Calculations on GaRb$_2$F$_5$ (space group P4/mmm) (on the lattice of K2GaF5) with PBEsol yield a lowest optical phonon at the zone centre (negative if imaginary) of 69.89 cm⁻¹, a mean electronic relative permittivity of 2.105, a long-wavelength refractive index (mean over directions) of 1.451 and a birefringence (extraordinary less ordinary index) of 0.035. With PET-OMat-S (machine-learned potential), we obtain for MgGeTe$_2$ (space group R$\bar{3}$m) a lowest optical phonon at the zone centre (negative if imaginary) of 45.66 cm⁻¹. Calculations on GaIn$_2$F$_5$ (space group I4mm) (+2% uniaxial strain along [110]) with rVV10 yield a lowest optical phonon at the zone centre (negative if imaginary) of 31.81 cm⁻¹. Calculations on Pt$_2$SnSe$_6$ (space group P$\bar{3}$m1) (+0.5% biaxial strain in the (0001) plane) with r2SCAN+D3(BJ) yield a lowest optical phonon at the zone centre (negative if imaginary) of 21.61 cm⁻¹. With r2SCAN, we obtain for MgCdZnO3 (space group P-3m1) a lowest optical phonon at the zone centre (negative if imaginary) of 60.02 cm⁻¹, a mean electronic relative permittivity of 4.441 and a long-wavelength refractive index (mean over directions) of 2.107. Calculations on Mo2Pt2Se7Te (space group P3m1) (on the lattice of Zr2Pt2Se7Te) with rVV10 yield a lowest optical phonon at the zone centre (negative if imaginary) of 13.16 cm⁻¹. Calculations on Cd$_4$MgS$_2$Se$_3$ (space group Imm2) (+3% biaxial strain in the (001) plane, other dimensions held) with PBEsol yield a lowest optical phonon at the zone centre (negative if imaginary) of 38.16 cm⁻¹. Calculations on CrSrF$_6$ (space group R$\bar{3}$) with PET-OMat-S (machine-learned potential) (remark: doubtful: it relaxed to a cell whose proportions differ from the given one's by over 8%) yield a lowest optical phonon at the zone centre (negative if imaginary) of 81.33 cm⁻¹.